## HfVN2 (P-6m2), -1.2% biaxial strain in the (0001) plane
GGA-PBEsol results
lowest optical phonon at the zone centre (negative if imaginary): 163.3 cm⁻¹

## ZrNbSi2 (Pmmm)
PET-OMAD-S (machine-learned potential) results
lowest optical phonon at the zone centre (negative if imaginary): -86.73 cm⁻¹

## Fe7PtMnNi5 (P4mm)
MACE-MPA-0 (machine-learned potential) results
lowest optical phonon at the zone centre (negative if imaginary): 42.18 cm⁻¹

## ordered Ta0.5Nb0.5Se4 (P422)
GGA-PBEsol results
lowest optical phonon at the zone centre (negative if imaginary): 94.16 cm⁻¹

## GeSi5C6 (P3m1), -3% biaxial strain in the (0001) plane
GGA-PBE results
lowest optical phonon at the zone centre (negative if imaginary): 115.6 cm⁻¹

## Sc2Ni2N3I3 (P-6m2)
PET-OMat-S (machine-learned potential) results
lowest optical phonon at the zone centre (negative if imaginary): -251.2 cm⁻¹

## ordered Cd0.5Zn0.5Se0.5Te0.5 (R3m), +2.4% biaxial strain in the (10-10) plane
GGA-PBE results
lowest optical phonon at the zone centre (negative if imaginary): -103.2 cm⁻¹

## orthorhombic silicon diselenide (Ibam), +3% biaxial strain in the (100) plane, other dimensions held
rev-vdW-DF2 results
lowest optical phonon at the zone centre (negative if imaginary): 48.69 cm⁻¹

## Mg2CdPAs (P3m1), +1.2% biaxial strain in the (0001) plane
GGA-PBE results
lowest optical phonon at the zone centre (negative if imaginary): 102.8 cm⁻¹

## yttrium orthoaluminate (R-3c)
GGA-PBE results
lowest optical phonon at the zone centre (negative if imaginary): 25.56 cm⁻¹

## ε-iron monosilicide, at 16 GPa
PET-OMAD-S (machine-learned potential) results
lowest optical phonon at the zone centre (negative if imaginary): 218.3 cm⁻¹

## Ni4Cd3Ge3 (P2/m)
GGA-PBEsol results
lowest optical phonon at the zone centre (negative if imaginary): 69.91 cm⁻¹

## cesium bismuth molybdate (P-3m1)
PET-OMat-S (machine-learned potential) results
lowest optical phonon at the zone centre (negative if imaginary): 31.22 cm⁻¹

## Heusler TiFe2Sn (Fm-3m), -1.6% biaxial strain in the (001) plane
r²SCAN results
lowest optical phonon at the zone centre (negative if imaginary): 234.4 cm⁻¹

## ScBN2 (P4/mmm)
PET-OMAD-S (machine-learned potential) results
lowest optical phonon at the zone centre (negative if imaginary): -720.3 cm⁻¹

## bismuth sulfobromide, ultrathin sheet, +0.75% biaxial strain in its plane
PET-OMat-S (machine-learned potential) results
lowest optical phonon at the zone centre (negative if imaginary): -32.37 cm⁻¹

## AlBN2 (Cm), +1.6% biaxial strain in the (100) plane, other dimensions held
GGA-PBEsol results
lowest optical phonon at the zone centre (negative if imaginary): 247.5 cm⁻¹
mean electronic relative permittivity: 5.056

## ordered PbHf0.5Ti0.5O3 (Pmm2)
MACE-MPA-0 (machine-learned potential) results
lowest optical phonon at the zone centre (negative if imaginary): -48.26 cm⁻¹

## NaFeN (P63mc), +0.5% biaxial strain in the (10-10) plane
PET-OMat-S+D3(BJ) (machine-learned potential) results
lowest optical phonon at the zone centre (negative if imaginary): 53.29 cm⁻¹

## ordered Cd0.5Zn0.5Se (P3m1), +1% biaxial strain in the (0001) plane
GGA-PBEsol results
lowest optical phonon at the zone centre (negative if imaginary): 40.18 cm⁻¹

## NbTi2MoC4 (Cmm2)
MACE-MPA-0 (machine-learned potential) results
lowest optical phonon at the zone centre (negative if imaginary): 113.7 cm⁻¹

## ordered K0.4Na0.6Br (I4/mmm)
GGA-PBEsol results
lowest optical phonon at the zone centre (negative if imaginary): 28.94 cm⁻¹
mean electronic relative permittivity: 2.789
long-wavelength refractive index (mean over directions): 1.670
birefringence (extraordinary less ordinary index): -0.006

## Al6TeO12 (R-3)
PET-OMat-S+D3(BJ) (machine-learned potential) results
lowest optical phonon at the zone centre (negative if imaginary): 228.3 cm⁻¹

## ordered Ta0.25Nb0.75P (Imm2)
MACE-MPA-0 (machine-learned potential) results
lowest optical phonon at the zone centre (negative if imaginary): 98.53 cm⁻¹